DFT results

| Crystal | System | Theory | Remark | Result |
|---|---|---|---|---|
| substitutional Ga at the SiO<sub>2</sub>/Si(001) interface, Si site, rough interface model | 1.69×10¹⁴ atoms/cm² | r²SCAN | an idealized interface; this method failed its lab check | E(impurity at interface) − E(impurity in bulk Si) -0.16 eV |
| Ti<sub>2</sub>AlN (0001) on Ca<sub>2</sub>ZnN<sub>2</sub> (001) | - | r²SCAN+rVV10 | - | shortest interatomic distance across the interface 2.00 Å; interfacial dipole energy 2.88 eV |
| substitutional Fe on the Al, Ga or In site at the In<sub>0.5</sub>Al<sub>0.5</sub>P/In<sub>0.5</sub>Ga<sub>0.5</sub>P(001) heterointerface | 1.55×10¹⁴ atoms/cm² | r²SCAN | - | interface segregation energy with respect to a bulk-like site in In<sub>0.5</sub>Ga<sub>0.5</sub>P 0.01 eV; interface segregation energy with respect to a bulk-like site in In<sub>0.5</sub>Al<sub>0.5</sub>P -0.07 eV; energy of partitioning from In<sub>0.5</sub>Ga<sub>0.5</sub>P into In<sub>0.5</sub>Al<sub>0.5</sub>P 0.08 eV; change in the band discontinuities ΔE<sub>v</sub> and ΔE<sub>c</sub> (In<sub>0.5</sub>Al<sub>0.5</sub>P minus In<sub>0.5</sub>Ga<sub>0.5</sub>P) 0.00 eV |
| 2L-Mg<sub>2</sub>Ga<sub>2</sub>S<sub>5</sub> | - | r²SCAN+rVV10 | - | interlayer normal stiffness 43.5 GPa/nm; shear stiffness 12.7 GPa/nm; van der Waals gap (nucleus to nucleus) 3.178 Å |
| Zr on N-terminated diamond(111) | - | r²SCAN with HSE06 band edges | this method failed its lab check | Schottky barrier height for electrons 3.80 eV; Schottky barrier height for holes 1.50 eV |
| c-BN (110) on Bi<sub>4</sub>Te<sub>3</sub> (10-11) | - | r²SCAN+rVV10 | - | work of interfacial separation 0.35 J/m2; shortest interatomic distance across the interface 2.41 Å; interfacial dipole energy 0.39 eV |
| a-Al<sub>2</sub>O<sub>3</sub>/crystalline ScZrN<sub>2</sub> interface, interfacial oxygen 2 nm⁻² | - | r²SCAN | a learned potential made the glass | electrode work function (WF) after interface cleavage 4.674 eV; unrelaxed W<sub>ad</sub> 3.540 J/m2 |
| Hf3Rh5 on ZnO(000-1) | - | r²SCAN | - | specific interfacial energy -1.40 J/m2 |
| junction between In<sub>x</sub>Ga<sub>1−x</sub>As (x = 0.4375) and In<sub>0.4375</sub>Al<sub>0.3125</sub>Ga<sub>0.25</sub>As, coherently strained to (001)-oriented InP | - | HSE06 with spin–orbit coupling | - | conduction-band offset (second layer minus the first layer) 0.297 eV; valence-band offset (first layer minus the second layer) 0.169 eV; computed energy gap of the first layer 0.627 eV; computed energy gap of the second layer 1.094 eV |
| HgI<sub>2</sub> (001)/InGaSb<sub>2</sub> (001) [zincblende (100)] heterojunction | - | r²SCAN+rVV10 with HSE06 band edges | - | valence-band offset (film minus the substrate) -1.92 eV; conduction-band offset (film minus the substrate) -0.26 eV |
| Fd-3m YNi2(111) on P63/mmc AgCoO2(0001) | - | r²SCAN+rVV10 | - | shortest interatomic distance across the interface 2.21 Å; interfacial dipole energy -0.42 eV |
| Ga (010) coating on HfC (110) | - | r²SCAN+rVV10 | - | equilibrium interfacial distance d<sub>0</sub> 1.64 Å |
| tetragonal AgTaF6(001) on cubic Rb2PtCl6(100) | - | r²SCAN+rVV10 with HSE06 band edges | - | valence-band offset (film minus the substrate) 0.06 eV; conduction-band offset (film minus the substrate) 2.24 eV |
| ErPt2 on Si(001) | - | r²SCAN | - | specific interfacial energy -0.04 J/m2 |
| P63/mmc Nb2GaC(10-10) on F-43m CdTe(110) | - | r²SCAN+rVV10 | this method failed a lab check: work of separation | work of interfacial separation 0.83 J/m2 |
| monolayer HfS<sub>2</sub> stacked on monolayer MoO<sub>3</sub> | - | HSE06 with r²SCAN's spin-orbit shift | unreliable, as it has next to no gap | computed energy gap of the bottom layer 3.037 eV; computed energy gap of the top layer 2.007 eV |
| MgGeN<sub>2</sub> (010)/ferroelectric orthorhombic ZrO<sub>2</sub> (210) heterojunction | - | r²SCAN+rVV10 with HSE06 band edges | - | valence-band offset (film minus the substrate) 1.50 eV; conduction-band offset (film minus the substrate) 0.16 eV |
| Bi-on-P substitutional defect at the interface of In<sub>0.5</sub>Al<sub>0.5</sub>P on (001)-oriented In<sub>0.5</sub>Ga<sub>0.5</sub>P | 1.55×10¹⁴ atoms/cm² | r²SCAN | - | interface segregation energy with respect to a bulk-like site in In<sub>0.5</sub>Ga<sub>0.5</sub>P 0.00 eV; interface segregation energy with respect to a bulk-like site in In<sub>0.5</sub>Al<sub>0.5</sub>P -0.22 eV; energy of partitioning from In<sub>0.5</sub>Ga<sub>0.5</sub>P into In<sub>0.5</sub>Al<sub>0.5</sub>P 0.22 eV; change in the band discontinuities ΔE<sub>v</sub> and ΔE<sub>c</sub> (In<sub>0.5</sub>Al<sub>0.5</sub>P minus In<sub>0.5</sub>Ga<sub>0.5</sub>P) 0.00 eV |
| junction between AlSb and Al<sub>x</sub>Ga<sub>1−x</sub>Sb (x = 0.5), coherently strained to (001)-oriented GaSb | - | HSE06 with spin–orbit coupling | - | conduction-band offset (second layer minus the first layer) -0.043 eV; valence-band offset (first layer minus the second layer) -0.229 eV; computed energy gap of the first layer 1.456 eV; computed energy gap of the second layer 1.184 eV |
| a-ZrO<sub>2</sub>/Mn<sub>3</sub>La interface | - | r²SCAN | a learned potential made the glass | electrode work function (WF) after interface cleavage 2.722 eV; unrelaxed W<sub>ad</sub> 2.699 J/m2 |
| 3C-SiC (110) with a HfAl<sub>3</sub> overlayer | - | r²SCAN with HSE06 band edges | this method failed its lab check | Schottky barrier height for electrons 0.57 eV; Schottky barrier height for holes 1.65 eV |
| TiN(001) contact to Si(001) with arsenic substituted for silicon at the interface | 1.35×10¹⁴ atoms/cm² | HSE | a coarse k-mesh; an idealized interface; the same calculation in r2SCAN failed its lab check | change in n-type Schottky barrier height (doped − undoped) -0.30 eV |
| junction between GaAs<sub>1−x</sub>Sb<sub>x</sub> (x = 0.3125) and In<sub>0.625</sub>Al<sub>0.3125</sub>Ga<sub>0.0625</sub>As, coherently strained to (001)-oriented In<sub>0.875</sub>Al<sub>0.125</sub>P | - | HSE06 with spin–orbit coupling | - | conduction-band offset (second layer minus the first layer) -0.107 eV; valence-band offset (first layer minus the second layer) 0.415 eV; computed energy gap of the first layer 0.739 eV; computed energy gap of the second layer 1.047 eV |
| a-Ta<sub>0.7</sub>Si<sub>0.3</sub>O<sub>2.35</sub>/monolayer MoS<sub>2</sub> heterojunction | - | dielectric-dependent PBE0 | a learned potential made the glass; this method failed its lab check | computed insulator band gap 6.186 eV |